RPBE//r2SCAN+rVV10 predicts that the removal of one surface atom as GeBr(g) on initially bare Si0.5Ge0.5(100), with buckled dimers (p(2×2)), after adsorbing 8.2 Br per nm² (surface unit cell of 1.23 nm²) (remark: not checked against measurements; a rebuilt layer, which a real surface needn't reach; an upper bound; one random arrangement of the alloy) has a removal energy at the easiest site found, with any ligands taken from the surface of 2.21 eV.
r2SCAN+SOC + Boltzmann transport with a constant relaxation time predicts that Al<sub>3</sub>Zr<sub>3</sub>C<sub>5</sub> (space group P6<sub>3</sub>/mmc, no. 194) (cell and coordinates from the r²SCAN meta-GGA) (remark: the same calculation in r2SCAN missed its lab check on Hall coefficients for a constant mean free path; so anisotropic that a polycrystal's value can lie far from the mean; numerically unsure, as it hardly conducts in one direction) has a normal Hall coefficient at 295 K (low field along a, negative for n-type conduction) of -6.55 ×10⁻¹⁰ m³/C, a weak-field ordinary Hall constant at 295 K for a c-axis field (positive if hole-like) of -5.17 ×10⁻¹⁰ m³/C and an ordinary ⟨R<sub>H</sub>⟩ (295 K, B → 0, orientation average) of -6.09 ×10⁻¹⁰ m³/C.